With GGA-PBEsol, we obtain for the (110) surface of NbZr2Hf2N5 (space group I4mm, tetragonal) (9.0 Å slab) an electronic density of states near the Fermi level (within about 0.2 eV) of 0.310 states/eV per atom.
With r2SCAN+rVV10, we obtain for the (110) surface of MoRh3Zn2 (space group P4/mmm) (4.0 Å film) a surface energy σ of 2.52 J/m^2.
Calculations on the (100) surface of BaSr3Sb2O (space group I4mm) (7.4 Å film) with r2SCAN meta-GGA yield an electron work function of 3.02 eV.
With HSE06 hybrid DFT, we obtain for the (10-11) surface of ilmenite-type MgGeO3 (4.1 Å slab) a VBM depth below vacuum of 6.40 eV.
Calculations on a C substitutional on B in Rh3TbB2 (space group P6/mmm, hexagonal) (1-in-12 replacement) with HSEsol yield an electronic density of states near the Fermi level (within about 0.4 eV) of 0.291 states/eV per atom, a near-EF spin polarization of -1.42 %, a net magnetic moment of the simulation cell (spin only) of 36.04 Bohr magnetons and a maximum atom-resolved spin moment of 6.061 Bohr magnetons.
Calculations on the (001) surface of BiPtSe (space group P2_13, cubic) (12.9 Å slab) with r2SCAN meta-GGA yield an average nearest-neighbour interatomic distance of 2.628 Å, a geometric slab thickness excluding atomic radii of 11.51 Å and a shortest interatomic distance d_min of 2.527 Å.
Calculations on SrPt3Si2 (space group P63/mmc) with GGA-PBEsol yield an atomic volume of 18.2 A^3/atom.
With TM, we obtain for Sb5Se8 (space group F-43m) an electronic density of states near the Fermi level (within about 0.4 eV) of 0.212 states/eV per atom.
With SevenNet-0 (machine-learned potential), we obtain for CuCsAs (space group C2/m, monoclinic) (remark: without LO-TO splitting) a maximum zone-center phonon frequency (no LO-TO splitting) of 256 cm⁻¹.
With PBEsol+U, we obtain for a vanadium substitutional on Ti in TiCaF6 (space group R-3, rhombohedral) (1-in-4 replacement) (remark: doubtful) a net magnetic moment of the simulation cell (spin only) of 1 Bohr magnetons.
Calculations on Nb (space group P6_3/mmc, hexagonal) with r2SCAN meta-GGA yield an electronic density of states near the Fermi level (within about 0.4 eV) of 0.798 states/eV per atom.
With r2SCAN meta-GGA, we obtain for the (110) surface of AlFe5Ti4 (space group P4/mmm, tetragonal) (4.1 Å slab) (remark: doubtful) an electron work function of 4.13 eV.
Calculations on Se substituting for S (next to 4 Ag and 2 Y) in CaYAgS3 (space group C2/m) (1 in 18) with r2SCAN+D3(BJ)-ATM (remark: doubtful: this method may have relaxed the cell to another structure than the given one) yield a substitutional energy of 0.37 eV.
Calculations on the (10-10) surface of RuB (space group P6_3/mmc, hexagonal) (9.8 Å slab) with r2SCAN meta-GGA yield a surface energy σ of 2.19 J/m^2.
With SevenNet-0 (machine-learned potential), we obtain for Al4Ba4P4ON (space group Cmmm, orthorhombic) an enthalpy of formation of -0.98 eV per atom.
Calculations on a neutral Al-on-Sb antisite (site 2 of 2) in Al7As4Sb3 (space group Imm2, orthorhombic) (supercell size: 28 atoms, reference: pure elements) with r2SCAN meta-GGA yield a formation energy E_f of 2.98 eV.
Calculations on the (110) surface of Sc3Ir2Ga4 (space group C2/m) (7.8 Å film) with GGA-PBEsol yield an electronic density of states near the Fermi level (within about 0.2 eV) of 0.652 states/eV per atom.
With r2SCAN meta-GGA, we obtain for a neutral Zn-on-La antisite in GaZn3La2Ge4 (space group P-4m2, tetragonal) (supercell size: 30 atoms, reference: pure elements) a formation energy E_f of 3.58 eV.
Calculations on Li substituting for Zn (site 1 of 4) in IrCuZn6 (space group Pmm2) (1 in 24) with HSE06 hybrid DFT yield an electronic density of states near the Fermi level (within about 0.4 eV) of 0.249 states/eV per atom.
With MACE-MPA-0 (machine-learned potential), we obtain for an Al substitutional on Sn in SnLa2SrO6 (space group P2_1/c, monoclinic) (1-in-4 replacement) a substitutional energy of -2.27 eV.
With HSE06 hybrid DFT, we obtain for a Hf substitutional on Mo in MoVO5 (space group P4/n, tetragonal) (1-in-4 replacement) (remark: doubtful: a missing or small moment may come from starting with too little spin, or none) a net magnetic moment of the simulation cell (spin only) of 0.000 Bohr magnetons and a maximum atom-resolved spin moment of 0.000 Bohr magnetons.
Calculations on a (110)-oriented slab of ordered In0.5Ga0.5Bi (~13 Å thick, indexed on the ordered crystal's axes) with HSE03 yield a calculated energy band gap of 0.00 eV.
With PET-OMat-S (machine-learned potential), we obtain for ordered Mg2In2.5Ga0.5 (space group P-1, triclinic) an enthalpy of formation of -0.07 eV per atom.
With PET-OMAD-S (machine-learned potential), we obtain for a neutral Hf vacancy in Pd2PtHf (space group Cmcm, orthorhombic) (supercell size: 32 atoms, reference: pure elements) a formation energy E_f of 4.99 eV.
With r2SCAN meta-GGA, we obtain for a Ru substitutional on Nb in Nb2O5 (space group P-1, triclinic) (1-in-8 replacement) a net magnetic moment of the simulation cell (spin only) of 3 Bohr magnetons and a maximum atom-resolved spin moment of 1.452 Bohr magnetons.
With HSE06 hybrid DFT, we obtain for a neutral In vacancy (site 2 of 4) in Ga3In4P6As (space group Cm, monoclinic) (42-site supercell) a calculated energy separation between the highest filled and lowest empty states of 0.000 eV.
Calculations on a Mn substitutional on Mg (site 1 of 2) in Pt12Mg3Ge (space group P4/mmm, tetragonal) (1-in-6 replacement) with r2SCAN meta-GGA yield an electronic density of states near the Fermi level (within about 0.4 eV) of 0.662 states/eV per atom, a near-EF spin polarization of 3.21 %, a net magnetic moment of the simulation cell (spin only) of 3.903 Bohr magnetons and a maximum atom-resolved spin moment of 4.122 Bohr magnetons.
With GGA-PBEsol, we obtain for a neutral Ni vacancy in NiPdCo2 (space group P-6m2, hexagonal) (36-site supercell) an electronic density of states near the Fermi level (within about 0.4 eV) of 1.156 states/eV per atom, a near-EF spin polarization of -67.44 % and a maximum atom-resolved spin moment of 1.863 Bohr magnetons.
With DFT-LDA, we obtain for ordered Sn0.2Ge0.8S0.4Se0.6 (space group R3m, rhombohedral) a calculated largest Eg near the Fermi energy of 0.260 eV and a calculated energy separation between the highest filled and lowest empty states of 0.260 eV.
Calculations on Mo5B2P (space group I4/mcm, tetragonal) with HSE06 hybrid DFT yield an atomic volume of 12.2 A^3/atom.
Calculations on a neutral Ca-on-Zn antisite in SrCaZn2Si2 (space group P-3m1) (24-atom cell, from the pure elements) with GGA-PBEsol yield a formation energy E_f of 1.72 eV.
With HSE06 hybrid DFT, we obtain for the (10-11) surface of Bi2Sn4P (space group R-3m, rhombohedral) (7.4 Å slab) an electron work function of 4.17 eV.